DFT results

rutile SnO2 (P42/mnm), Mo substituting for Sn, 1 in 8 by DD-r2SCANH → calculated E_gap (HOMO-LUMO) 1.988 eV, net spin magnetisation per cell 1.999 Bohr magnetons, maximum site-projected spin moment 1.718 Bohr magnetons
ordered In0.625Ga0.375As0.375Sb0.625 (Cm, monoclinic) by rev-vdW-DF2 → calculated E_gap (HOMO-LUMO) 0.000 eV
ordered In0.5Al0.5O (R-3m, rhombohedral), substitutional Ge impurity at the Al site, on 1 of 7 sublattice sites by PBEsol → calculated E_gap (HOMO-LUMO) 0.000 eV
cubic monocalcium silicate perovskite (Pm-3m, cubic), substitutional Y impurity at the Ca site, 7.14% Y doping by TASK → calculated E_gap (HOMO-LUMO) 0.000 eV